Calculations on CuPt-ordered GaAs₀.₅Sb₀.₅ (R3m) (+0.8% biaxial strain in the (11-20) plane) with PBEsol yield a near-Fermi-level density of states (DOS, window half-width ≈ 0.2 eV) of 0.028 states/eV per atom, an E_strain of 1.108 meV per atom and an avg. in-plane stress (+ = tension) of 0.969 GPa.

With r2SCAN, we obtain for TiN (titanium(III) nitride) (+0.5% uniaxial strain along [001]) (remark: without LO-TO splitting) a highest Γ-point phonon frequency of 522 cm-1.